Within HSE06-D3(BJ)//r2SCAN+rVV10, bis(cyclopentadienyl)ruthenium adsorbed on dehydrated amorphous SiO2 with 1.4 free OH groups per nm² and strained, exposed Si atoms (in-plane cell area 1.45 nm²) (remark: not checked against measurements; one patch of a glass that a learned potential made; the slab has a lower form) is found to have a ΔE_ads for the molecularly adsorbed state (negative = stable) of -0.89 eV.

The reaction HfCp(OMe)3 → Hf(C5H5)(OMe)2* + OMe* (HfCp(OMe)3 = (cyclopentadienyl)trimethoxohafnium) at a full inhibitor layer of acetylacetone (enol) (bound by Hacac → C5H7O2* + ½ H2; 2.7 per nm²), less one molecule per cell, on clean Cu(111) surface (1.48 nm² supercell, gas pressure 10 Pa) was studied in transition-state theory on rev-vdW-DF2//r2SCAN+rVV10 (remark: not checked against measurements; a lower path may exist; the inhibitors move aside, over an unknown barrier; with estimated vibrations), where its Arrhenius activation energy of the reaction from the adsorbed state at 250 °C equals 0.74 eV, its log10 of the rate constant from the adsorbed state in s⁻¹ at 250 °C equals 6.0, its log10 of the reverse rate constant in s⁻¹ at 250 °C equals 11.7 and its log10 of the one-way (forward) rate per site in s⁻¹ at 250 °C, with no reverse reaction equals -6.8.